Simulation summary

We ran RPBE//rev-vdW-DF2 on the surface step CH2CHCHCH2* + O* → CH2CHCCH2* + OH* on the (111) face of iridium (remark: not checked against measurements) and found that its reaction energy with each species adsorbed separately is -0.07 eV. When the reaction O-InMe2* + O → O-InMe(CH2)* + OH (hydrogen abstraction by a radical; following O-H* + InMe3 → O-InMe2* + CH4; the grafted In is bonded to one O and one OH of the surface) on hydroxylated bixbyite In2O3(111) surface with a bridging OH density of 3.4 nm⁻² (A = 1.78 nm² per surface cell) is calculated with r²SCAN+rVV10 (remark: not checked against measurements), the energy change on going from the separated reactants to the separated products is -0.24 eV. We ran rev-vdW-DF2//r²SCAN+rVV10 on the reaction pyrrole → NC4H4* + H* (by N-H scission, opening one of the surface's Si-O bonds) on SiOCH model surface of methylated a-SiO2 (2.8 Si-CH3/nm², 1.4 OH/nm²) (A = 1.45 nm² per cell) (remark: not checked against measurements; one patch of a glass that a learned potential made; the slab may have a lower form) and found that its energy of the adsorbed products relative to the separated reactants is 1.12 eV. We ran r²SCAN+rVV10//rev-vdW-DF2 on the reaction acac* → CH3C(O)CHC(CH2)O* + H* on Si-terminated PtSi(011) (axes b < a < c) (acac: acetylacetonate) (remark: not checked against measurements) and found that its reaction energy with each species adsorbed separately is -0.81 eV. We ran ωB97M-V//r²SCAN+rVV10 on the reaction H(g) + CH3* → CH4(g) (abstraction by a radical) at a surface Si atom at a step's edge on otherwise H-covered 4H-SiC(000-1) with bilayer steps (a neighbouring Si bears H, 2.62 nm² cell) (remark: not checked against measurements) and found that its energy change on going from the separated reactants to the separated products is -0.89 eV. We ran r²SCAN+rVV10//rev-vdW-DF2 on CH3O(a) → CH3(a) + O(a) on the W(110) facet (remark: not checked against measurements) and found that its reaction energy with each species adsorbed separately is -1.87 eV. When the reaction N-H* + Ru(tmm)(CO)3 → N-Ru(CO)3(tmm·H)* (Ru(tmm)(CO)3 = tricarbonyl(trimethylenemethane)ruthenium) at a full inhibitor layer of 2,2,6,6-tetramethyl-3,5-heptanedione (enol) (bound by Hthd + NH2* → C11H19O2* + NH3; 1.7 per nm²), less one molecule per cell, on non-crystalline Si3N4 with 4.3 surface NH2 and 4.3 surface NH per square nanometer (A = 1.16 nm² per cell) is calculated with ωB97M-V//r²SCAN+rVV10 (remark: not checked against measurements; its edge-sharing tetrahedra may be unusually reactive; one patch of a glass that a learned potential made; the reference layer relaxed to a lower form; the slab has a lower form), the energy of the adsorbed products relative to the separated reactants is -0.28 eV. We ran rev-vdW-DF2 on the fragmentation of adsorbed CCHCHCHCC into CHCHCHC and C2 adspecies on Si-terminated t-WSi2(112) (remark: not checked against measurements) and found that its reaction energy with each species adsorbed separately is 0.81 eV.